DFT results

MgGa2Se4 (magnesium gallium selenide) (P-42m) / DFT-r2SCAN / conduction-band effective mass: 0.18 mₑ
AuAlSiSe4 (I-4) / AM05 / conduction-band effective mass: 0.17 mₑ
potassium silver aluminum sulfide KAgAl2S4 (I-42m) / AK13 / conduction-band effective mass: 0.54 mₑ
lithium bismuth fluoride Li5BiF8 (C2/m) / SOGGA11 (remark: doubtful) / conduction-band effective mass: 1.66 mₑ